Computed values

Within r²SCAN with a full core hole, an O atom (of a hydroxyl; neighbours Ga at 1.88 Å (which has 4 O), Zn at 2.09 Å (5 O), Zn at 2.25 Å (5 O); H at 0.974 Å; 0.97 Å from the defect) at interstitial H (charge +1; as a hydroxyl; nearest metals Ga at 2.4 Å, Zn at 2.5 Å, Zn at 2.7 Å, Zn at 2.8 Å and Ga at 3.0 Å) in a-InGaZnO4 (remark: such values missed their lab check; a learned potential made the glass) is found to have a change in oxygen K-edge X-ray absorption onset energy from that of the same atom without the defect of 2.36 eV and an O K-edge NEXAFS centroid shift referenced to the same atom without the defect of 0.68 eV.